DFT results

At the r2SCAN+rVV10 level, polar orthorhombic (Pca21) Hf0.5Zr0.5O2 with La on 12.5% of the cation sites and compensating vacancies on 3.12% of the O sites (stress-free, one quasi-random Hf14Zr14La4O62 cell, single domain, axis 1 the long one and 3 along the polarization as counted from fluorite) shows a frozen-ion elastic constant C33 of 414 GPa. According to r2SCAN+rVV10, polar o-ZrO2 with 3.12% of the cations replaced by Mg and 1.56% of the O sites left vacant as compensation (Zr31MgO63 SQS (one configuration), (001) film, in-plane strain -2% biaxial, single domain, long axis labelled 1, polarization axis labelled 3 with its sense taken from the fluorite parent) has a frozen-ion elastic constant C33 of 434 GPa. According to r2SCAN+rVV10, Li and Nb co-doped wurtzite GaN (12.5% and 12.5% of cation sites, respectively) (cell and ions relaxed to zero stress, one Ga36Li6Nb6N48 SQS cell, single ferroelectric domain) (remark: the gap is narrow, which makes responses unsure) has a frozen-ion elastic constant C33 of 397 GPa. At the r2SCAN+rVV10 level, polar o-Hf0.5Zr0.5O2 with 18.8% of the cations replaced by Sc and 4.69% of the O sites left vacant as compensation (cell and ions relaxed to zero stress, single Hf13Zr13Sc6O61 SQS cell, single-domain state, 1 along the long axis, 3 along P measured from the fluorite phase) (remark: the polar phase is strongly distorted; a more distorted form of the stress-free polar phase is lower) shows a frozen-ion elastic constant C33 of 450 GPa. At the r2SCAN+rVV10 level, polar o-ZrO2 with 6.25% of the cations replaced by Y and 1.56% of the O sites left vacant as compensation (Zr30Y2O63 SQS (one configuration), (001) film, in-plane strain -2% biaxial, single domain, long axis labelled 1, polarization axis labelled 3 with its sense taken from the fluorite parent) shows a frozen-ion elastic constant C33 of 435 GPa. According to r2SCAN+rVV10, Gd,Ga-codoped polar orthorhombic (Pca2_1) ZrO2 with Gd on 6.25% and Ga on 6.25% of the cation sites and compensating vacancies on 3.12% of the O sites (cell and ions relaxed to zero stress, single Zr28Gd2Ga2O62 SQS cell, single-domain state, 1 along the long axis, 3 along P measured from the fluorite phase) has a frozen-ion elastic constant C33 of 418 GPa. According to r2SCAN+rVV10, polar o-HfO2 with 3.12% of the cations replaced by Mg and 1.56% of the O sites left vacant as compensation (Hf31MgO63 SQS (one configuration), (111) film, in-plane strain +3% biaxial, single domain, long axis labelled 1, polarization axis labelled 3 with its sense taken from the fluorite parent) has a frozen-ion elastic constant C33 of 427 GPa. According to r2SCAN+rVV10, Sr- and Mo-codoped o-ZrO2 (Pca2₁), Sr at 6.25% and Mo at 6.25% of the cation sublattice (cell and ions relaxed to zero stress, single Zr28Sr2Mo2O64 SQS cell, single-domain state, 1 along the long axis, 3 along P measured from the fluorite phase) has a frozen-ion elastic constant C33 of 418 GPa. At the r2SCAN+rVV10 level, polar o-ZrO2 with 6.25% of the cations replaced by Gd and 1.56% of the O sites left vacant as compensation (Zr30Gd2O63 SQS (one configuration), (001) film, in-plane strain -1% biaxial, single domain, long axis labelled 1, polarization axis labelled 3 with its sense taken from the fluorite parent) shows a frozen-ion elastic constant C33 of 433 GPa. According to r2SCAN+rVV10, wurtzite Al0.75Sc0.25N with Be on 12.5% of the cation sites and compensating vacancies on 4.17% of the N sites (stress-free, one quasi-random Al30Sc12Be6N46 cell, single domain) has a frozen-ion elastic constant C33 of 358 GPa. According to r2SCAN+rVV10, polar o-ZrO2 with 18.8% of the cations replaced by Al and 4.69% of the O sites left vacant as compensation (cell and ions relaxed to zero stress, single Zr26Al6O61 SQS cell, single-domain state, 1 along the long axis, 3 along P measured from the fluorite phase) (remark: the polar phase is strongly distorted) has a frozen-ion elastic constant C33 of 433 GPa. At the r2SCAN+rVV10 level, Gd,Ge-codoped polar orthorhombic (Pca2_1) ZrO2 with Gd on 6.25% and Ge on 3.12% of the cation sites and compensating vacancies on 1.56% of the O sites (cell and ions relaxed to zero stress, single Zr29Gd2GeO63 SQS cell, single-domain state, 1 along the long axis, 3 along P measured from the fluorite phase) shows a frozen-ion elastic constant C33 of 425 GPa. According to r2SCAN+rVV10, polar orthorhombic (Pca21) HfO2 with Ba on 3.12% of the cation sites and compensating vacancies on 1.56% of the O sites ((111) film at +3% biaxial strain, one quasi-random Hf31BaO63 cell, single domain, axis 1 the long one and 3 along the polarization as counted from fluorite) has a frozen-ion elastic constant C33 of 416 GPa. At the r2SCAN+rVV10 level, Mo-doped polar orthorhombic (Pca2_1) Hf0.5Zr0.5O2 with Mo on 12.5% of the cation sites and compensating vacancies on 6.25% of the cation sites (cell and ions relaxed to zero stress, single Zr14Hf12Mo4O64 SQS cell, single-domain state, 1 along the long axis, 3 along P measured from the fluorite phase) shows a frozen-ion elastic constant C33 of 419 GPa. According to r2SCAN+rVV10, polar orthorhombic (Pca21) Hf0.5Zr0.5O2 with N on 6.25% of the anion sites and compensating vacancies on 3.12% of the O sites (stress-free, one quasi-random Hf16Zr16O58N4 cell, single domain, axis 1 the long one and 3 along the polarization as counted from fluorite) has a frozen-ion elastic constant C33 of 456 GPa. At the r2SCAN+rVV10 level, AlN (wurtzite), B content 16.7% of cation sites ((0001) film, biaxial strain ε = -3%, one Al40B8N48 quasirandom cell, no domain walls) (remark: linear only in small strains) shows a frozen-ion elastic constant C33 of 566 GPa.